DFT results

SiTiN2O (space group I4mm) / SevenNet-0 (machine-learned potential) / bulk modulus 184 GPa
triclinic KCs3H4O4 (space group P1) / DFT-PBEsol (remark: doubtful: it relaxed to a cell whose proportions differ from the given one's by over 8%) / bulk modulus 24 GPa
TaAl2W3 (space group P4/mmm) / hybrid DFT (HSE06) / bulk modulus 225 GPa
orthorhombic Ga2InNi3Fe3Nb3 (space group Imm2) / DFT-PBEsol / bulk modulus 194 GPa